Simulation summary

Hf-Pt-Al compound Hf₂Pt₃Al in R-3m, #166
functional: AM05
volume per atom: 16.4 A^3/atom

NaLiAg2HfS4 in P-42m, +2% biaxial strain in the (001) plane, other dimensions held
functional: HSE06 hybrid DFT
theoretical band gap: 2.76 eV

lutetium tantalum sulfide LuTaS₄ in C2/c, #15
functional: HSE06 hybrid DFT
min. optical phonon freq. at Γ (imag. as negative): 69.63 cm^-1

ordered K₀.₇₅Rb₀.₂₅ClF in Amm2, #38
functional: r²SCAN+rVV10
theoretical band gap: 3.19 eV

cesium magnesium silver sulfide CsMgAgS₂ in Cmme, #67, (010) in-plane biaxial strain of -3%
functional: HISS+SOC
theoretical minimum vertical band gap: 3.514 eV
E(ε) − E(0): 8.351 meV/atom
half-trace of the in-plane stress tensor (compression negative): -1.677 GPa

Sc2InYN4 in P2/m
functional: DSH
theoretical band gap: 1.98 eV

tetradymite Bi₂Te₂S, under +3.38% shear between [1-100] and [0001]
functional: r²SCAN+rVV10
remark: without LO-TO splitting
ω_max(Γ): 204 cm^-1

Cl1 P1 Sr2 in R-3m, #166
functional: DFT (PBEsol)
effective mass of electrons: 0.44 mₑ

ordered ZrCuGe₀.₅Si₀.₅Sb in P-4m2, #115
functional: DFT (PBEsol)
theoretical band gap: 0.00 eV

ordered CdS₀.₅Se₀.₂₅Te₀.₂₅ in I-42m, #121
functional: Stillinger-Weber (force field)
remark: without LO-TO splitting
ω_max(Γ): 365 cm^-1

lutetium scandium selenide LuScSe₂ in R-3m, #166
functional: PET-MAD-S 1.6 (machine-learned potential)
elastic constant C44: 66.95 GPa
Poisson's ratio (Voigt–Reuss–Hill average): 0.297
longitudinal sound speed in the polycrystalline material: 4.345 km s⁻¹
S-wave velocity of the polycrystalline material: 2.335 km s⁻¹
Debye temperature ΘD from the average sound velocity: 280.2 K

MnWF6 in R-3
functional: PET-OMat-S (machine-learned potential)
bulk modulus K: 13 GPa